Calculated properties

transition-state theory on r2SCAN+rVV10 predicts that the reaction Ru(tmm)(CO)3 → Ru(tmm)(CO)2* + CO (Ru(tmm)(CO)3 = tricarbonyl(trimethylenemethane)ruthenium) on amorphous WO3 with 4.1 OH/nm² (model of the native oxide on W) (10 Pa gas pressure, 1.46 nm² cell) (remark: this method missed its lab check on sticking probabilities; one patch of a glass that a learned potential made; with estimated vibrations) has a base-10 logarithm of the per-site net rate in s⁻¹ at 150 °C, assuming no competing reactions of -12.1, a base-10 logarithm of the per-site net rate in s⁻¹ at 250 °C, assuming no competing reactions of -10.0, a base-10 logarithm of the per-site net rate in s⁻¹ at 350 °C, assuming no competing reactions of -8.4 and a base-10 logarithm of the per-site net rate in s⁻¹ at 450 °C, assuming no competing reactions of -7.3.
transition-state theory on r2SCAN+rVV10 gives the reaction Ru(acac)2(CO)2 → Ru(acac)2(CO)* + CO* (Ru(acac)2(CO)2 = bis(acetylacetonato)dicarbonylruthenium) at a full inhibitor layer of aniline (bound by aniline → C6H6N* + ½ H2; 1.9 per nm²) on bare Ru(0001) (1.57 nm² cell, gas at 10 Pa) (remark: not checked against measurements; the product can fall back, so it assumes a further step that takes 1 s; with estimated vibrations) a base-10 logarithm of the per-site net rate in s⁻¹ at 150 °C, assuming no competing reactions of 0.6, a base-10 logarithm of the per-site net rate in s⁻¹ at 250 °C, assuming no competing reactions of 0.7 and a base-10 logarithm of the per-site net rate in s⁻¹ at 350 °C, assuming no competing reactions of 0.7.
transition-state theory on HSE06-D3(BJ)//r2SCAN+rVV10 gives the reaction N-H* + MoO2Cl2 → N-MoO2Cl* + HCl at a full inhibitor layer of phenol (bound by phenol → C6H5O* + H*; 1.7 per nm²), less one molecule per cell, on non-crystalline Si3N4 with 4.3 surface NH2 and 4.3 surface NH per square nanometer (10 Pa gas pressure, 1.16 nm² cell) (remark: not checked against measurements; its edge-sharing tetrahedra may be unusually reactive; one patch of a glass that a learned potential made; the slab has a lower form; with estimated vibrations) a base-10 logarithm of the per-site net rate in s⁻¹ at 250 °C, assuming no competing reactions of 3.5, a base-10 logarithm of the per-site net rate in s⁻¹ at 400 °C, assuming no competing reactions of 3.5 and a base-10 logarithm of the per-site net rate in s⁻¹ at 550 °C, assuming no competing reactions of 2.7.
transition-state theory on optB88-vdW//r2SCAN+rVV10 predicts that the reaction RuO3(OH)* + H2 → (RuO3(OH)·H2)* (with its H-H bond parted) on Cu2O(100) with 5.6 bridging OH per nm² (a model of copper's native oxide), carrying the product of O-H* + RuO4 → O-RuO3(OH)* (10 Pa gas pressure, 1.43 nm² cell) (remark: not checked against measurements; the precursor's own reaction is doubtful) has a base-10 logarithm of the per-site net rate in s⁻¹ at 150 °C, assuming no competing reactions of -2.1, a base-10 logarithm of the per-site net rate in s⁻¹ at 250 °C, assuming no competing reactions of -1.2, a base-10 logarithm of the per-site net rate in s⁻¹ at 350 °C, assuming no competing reactions of -0.5 and a base-10 logarithm of the per-site net rate in s⁻¹ at 450 °C, assuming no competing reactions of -0.1.
transition-state theory on rev-vdW-DF2//r2SCAN+rVV10 predicts that the reaction C4H7O* → C3H7* + CO* at a full inhibitor layer of butanoic acid (bound by nPrCOOH → C4H7O* + O* + ½ H2; 4.0 per nm²) on bare W(110) (1.48 nm² cell) (remark: r2SCAN+rVV10 missed its lab check on layers' densities and losses; faster ways of decomposing weren't searched; the product can fall back, so it assumes a further step that takes 1 s; the products may lie far above their lowest places) has a base-10 logarithm of the per-site net rate in s⁻¹ at 150 °C, assuming no competing reactions of -19.7, a base-10 logarithm of the per-site net rate in s⁻¹ at 250 °C, assuming no competing reactions of -15.9, a base-10 logarithm of the per-site net rate in s⁻¹ at 350 °C, assuming no competing reactions of -13.4 and a base-10 logarithm of the per-site net rate in s⁻¹ at 450 °C, assuming no competing reactions of -11.5.
transition-state theory on HSE06-D3(BJ)//r2SCAN+rVV10 gives the reaction AcOH → OAc* + H* (by O-H scission, opening one of the surface's Si-O bonds; AcOH = acetic acid) on SiOCH model surface of methylated a-SiO2 (2.8 Si-CH3/nm², 1.4 OH/nm²) (10 Pa gas pressure, 1.45 nm² cell) (remark: r2SCAN+rVV10 missed its lab check on sticking probabilities; a lower, reacted state exists; one patch of a glass that a learned potential made; the product can fall back, so it assumes a further step that takes 1 s; the slab may have a lower form; with estimated vibrations) a base-10 logarithm of the per-site net rate in s⁻¹ at 150 °C, assuming no competing reactions of -14.5, a base-10 logarithm of the per-site net rate in s⁻¹ at 250 °C, assuming no competing reactions of -14.5, a base-10 logarithm of the per-site net rate in s⁻¹ at 350 °C, assuming no competing reactions of -14.5 and a base-10 logarithm of the per-site net rate in s⁻¹ at 450 °C, assuming no competing reactions of -14.4.
transition-state theory on optB88-vdW//r2SCAN+rVV10 gives the reaction Ru(EtCp)2 → C14H17Ru* + H* (by C-H scission; Ru(EtCp)2 = bis(ethylcyclopentadienyl)ruthenium) at a full inhibitor layer of aniline (bound by aniline → C6H6N* + ½ H2; 3.4 per nm²), less one molecule per cell, on bare WC(0001), ending in W (10 Pa gas pressure, 0.88 nm² cell) (remark: not checked against measurements; assumes that the H is carried off; crowded by its periodic images; with estimated vibrations) a base-10 logarithm of the per-site net rate in s⁻¹ at 150 °C, assuming no competing reactions of 4.2, a base-10 logarithm of the per-site net rate in s⁻¹ at 250 °C, assuming no competing reactions of 4.1 and a base-10 logarithm of the per-site net rate in s⁻¹ at 350 °C, assuming no competing reactions of 4.1.
transition-state theory on HSE06-D3(BJ)//r2SCAN+rVV10 gives the reaction O-H* + Hf(NEtMe)4 → O-Hf(NEtMe)3* + HNEtMe (Hf(NEtMe)4 = tetrakis(ethylmethylamido)hafnium) at a full inhibitor layer of butanethiol (bound by BuSH + OH* → C4H9S* + H2O; 3.3 per nm²), less one molecule per cell, on amorphous HfO2 with 6.7 OH per nm² (1.19 nm² cell, gas at 10 Pa) (remark: not checked against measurements; one patch of a glass that a learned potential made; with estimated vibrations) a base-10 logarithm of the per-site net rate in s⁻¹ at 150 °C, assuming no competing reactions of 4.1, a base-10 logarithm of the per-site net rate in s⁻¹ at 250 °C, assuming no competing reactions of 3.8 and a base-10 logarithm of the per-site net rate in s⁻¹ at 350 °C, assuming no competing reactions of 2.5.
transition-state theory on rev-vdW-DF2//r2SCAN+rVV10 gives the reaction Ru(PhEt)(Et-chd) → Ru(PhEt)* + Et-chd* (Ru(PhEt)(Et-chd) = (1-ethyl-1,4-cyclohexadiene)(ethylbenzene)ruthenium) at a full inhibitor layer of acetic acid (bound by AcOH → C2H3O2* + ½ H2; 5.6 per nm²), less one molecule per cell, on clean TiN(100) (10 Pa gas pressure, 1.78 nm² cell) (remark: not checked against measurements; a by-product's leaving isn't counted; a spectator ligand has slipped on or left its metal; from a constrained structure, not a true saddle; with estimated vibrations) a base-10 logarithm of the per-site net rate in s⁻¹ at 150 °C, assuming no competing reactions of -32.6, a base-10 logarithm of the per-site net rate in s⁻¹ at 250 °C, assuming no competing reactions of -26.6 and a base-10 logarithm of the per-site net rate in s⁻¹ at 350 °C, assuming no competing reactions of -22.5.
transition-state theory on rev-vdW-DF2//r2SCAN+rVV10 gives the reaction [C5H7O2]* + MoCl5 → Cl* + [C5H7O2]MoCl4* at a full inhibitor layer of acetylacetone (enol) (bound by Hacac + OH* → C5H7O2* + H2O; 2.8 per nm²), less one molecule per cell, on wurtzite CoO(0001) with 5.7 bridging OH per nm² (a model of native cobalt oxide) (10 Pa gas pressure, 1.40 nm² cell) (remark: not checked against measurements; in the adsorbed product the ligand only bridges to the surface; its electronic state is in doubt; other bonds change too; the product can fall back, so it assumes a further step that takes 1 s; this method nearly closes the oxide's gap; with estimated vibrations) a base-10 logarithm of the per-site net rate in s⁻¹ at 250 °C, assuming no competing reactions of -10.6, a base-10 logarithm of the per-site net rate in s⁻¹ at 400 °C, assuming no competing reactions of -8.1 and a base-10 logarithm of the per-site net rate in s⁻¹ at 550 °C, assuming no competing reactions of -6.5.
transition-state theory on optB88-vdW//r2SCAN+rVV10 predicts that the reaction O-H* + Hf(NMe2)4 → O-Hf(NMe2)3* + HNMe2 (Hf(NMe2)4 = tetrakis(dimethylamido)hafnium) at a full inhibitor layer of butylphosphonic acid (bound by BuPO3H2 + OH* → PC4H10O3* + H2O; 3.4 per nm²) on a-TiO2 slab with 4.1 surface OH per nm² (10 Pa gas pressure, 1.46 nm² cell) (remark: not checked against measurements; from a constrained structure, not a true saddle; one patch of a glass that a learned potential made; the final products' energy is unknown; with estimated vibrations) has a base-10 logarithm of the per-site net rate in s⁻¹ at 150 °C, assuming no competing reactions of -66.5, a base-10 logarithm of the per-site net rate in s⁻¹ at 250 °C, assuming no competing reactions of -54.9 and a base-10 logarithm of the per-site net rate in s⁻¹ at 350 °C, assuming no competing reactions of -47.0.
transition-state theory on rev-vdW-DF2//r2SCAN+rVV10 predicts that the reaction O-H* + MoO2Cl2 → O-MoO2Cl* + HCl at a full inhibitor layer of pyrrole (bound by pyrrole + OH* → C4H4N* + H2O; 2.7 per nm²), less one molecule per cell, on a-Al2O3 slab with 7.2 surface OH per nm² (10 Pa gas pressure, 1.11 nm² cell) (remark: not checked against measurements; no saddle was found; one patch of a glass that a learned potential made; the products lie above the transition state; the slab has a lower form; with estimated vibrations) has a base-10 logarithm of the per-site net rate in s⁻¹ at 250 °C, assuming no competing reactions of 2.9, a base-10 logarithm of the per-site net rate in s⁻¹ at 400 °C, assuming no competing reactions of 2.6 and a base-10 logarithm of the per-site net rate in s⁻¹ at 550 °C, assuming no competing reactions of 2.3.
transition-state theory on optB88-vdW//r2SCAN+rVV10 gives the reaction InMe3 → InMe2* + Me* (InMe3 = trimethylindium) at a full inhibitor layer of aniline (bound by aniline → C6H6N* + ½ H2; 2.6 per nm²), less one molecule per cell, on bare Mo(110) (1.54 nm² cell, gas at 10 Pa) (remark: not checked against measurements; an upper limit; other bonds change too; with estimated vibrations) a base-10 logarithm of the per-site net rate in s⁻¹ at 150 °C, assuming no competing reactions of 4.3, a base-10 logarithm of the per-site net rate in s⁻¹ at 250 °C, assuming no competing reactions of 4.3 and a base-10 logarithm of the per-site net rate in s⁻¹ at 350 °C, assuming no competing reactions of 4.2.
transition-state theory on optB88-vdW//r2SCAN+rVV10 predicts that the reaction O-[C4H12NSi]* + MoCl5 → O-MoCl4* + [C4H12NSi]Cl* at a full inhibitor layer of bis(dimethylamino)dimethylsilane (bound by SiMe2(NMe2)2 + H* → SiC4H12N* + C2H7N; 1.9 per nm²), less one molecule per cell, on OH-terminated disordered RuO2 layer on Ru(0001) at 3.8 OH/nm², modelling native ruthenium oxide (10 Pa gas pressure, 1.57 nm² cell) (remark: not checked against measurements; a lower path may exist; from a constrained structure, not a true saddle; its electronic state is in doubt; one patch of a glass that a learned potential made; the final products' energy is unknown; with estimated vibrations) has a base-10 logarithm of the per-site net rate in s⁻¹ at 250 °C, assuming no competing reactions of -37.0, a base-10 logarithm of the per-site net rate in s⁻¹ at 400 °C, assuming no competing reactions of -25.8 and a base-10 logarithm of the per-site net rate in s⁻¹ at 550 °C, assuming no competing reactions of -18.7.
transition-state theory on optB88-vdW//r2SCAN+rVV10 predicts that the reaction Si-H* + HfCp(NMe2)3 → Si-Hf(C5H5)(NMe2)2* + HNMe2 (HfCp(NMe2)3 = (cyclopentadienyl)tris(dimethylamido)hafnium) on Si(100)-(2×1), with one H on each dimer atom (1.18 nm² cell, gas at 10 Pa) (remark: r2SCAN+rVV10 missed its lab check on sticking probabilities) has a base-10 logarithm of the per-site net rate in s⁻¹ at 150 °C, assuming no competing reactions of -0.7, a base-10 logarithm of the per-site net rate in s⁻¹ at 250 °C, assuming no competing reactions of -1.0, a base-10 logarithm of the per-site net rate in s⁻¹ at 350 °C, assuming no competing reactions of -1.2 and a base-10 logarithm of the per-site net rate in s⁻¹ at 450 °C, assuming no competing reactions of -1.3.
transition-state theory on optB88-vdW//r2SCAN+rVV10 predicts that the reaction Ru(tmm)(CO)3 → Ru(tmm)(CO)2* + CO* (Ru(tmm)(CO)3 = tricarbonyl(trimethylenemethane)ruthenium) at a full inhibitor layer of 1,3-dimethylimidazol-2-ylidene (bound by IMe → C5H7N2* + ½ H2; 3.4 per nm²), less one molecule per cell, on clean (111) facet of Cu (10 Pa gas pressure, 1.48 nm² cell) (remark: not checked against measurements; the inhibitors move aside, over an unknown barrier; the product can fall back, so it assumes a further step that takes 1 s; with estimated vibrations) has a base-10 logarithm of the per-site net rate in s⁻¹ at 150 °C, assuming no competing reactions of -15.3, a base-10 logarithm of the per-site net rate in s⁻¹ at 250 °C, assuming no competing reactions of -14.9 and a base-10 logarithm of the per-site net rate in s⁻¹ at 350 °C, assuming no competing reactions of -14.6.
transition-state theory on optB88-vdW//r2SCAN+rVV10 predicts that the reaction HfCl4 → HfCl3* + Cl* at a full inhibitor layer of butanethiol (bound by BuSH → C4H9S* + H*; 5.1 per nm²) on bare TiSi2(001) in the C54 phase (10 Pa gas pressure, 1.57 nm² cell) (remark: not checked against measurements; an unconfirmed saddle; other bonds change too; the inhibitors move aside, over an unknown barrier; the product can fall back, so it assumes a further step that takes 1 s; the slab has a lower form; with estimated vibrations) has a base-10 logarithm of the per-site net rate in s⁻¹ at 150 °C, assuming no competing reactions of -30.0, a base-10 logarithm of the per-site net rate in s⁻¹ at 250 °C, assuming no competing reactions of -26.9 and a base-10 logarithm of the per-site net rate in s⁻¹ at 350 °C, assuming no competing reactions of -24.8.